DFT results

Q: What does MACE-MPA-0 (machine-learned potential) give for P incorporated on the Ge sublattice in ordered Si$_{0.5}$Ge$_{0.5}$ (space group #166) (-1% biaxial strain in the (0001) plane (cubic {111}), 1 in 14 substituted)?
A: The substitution energy is -0.2 eV.

Q: What does PET-OMAD-S (machine-learned potential) give for the (110) surface of Na2BrCl (space group P4/mmm) (14.4 Å film)?
A: The surface formation energy is 0.1 J m⁻².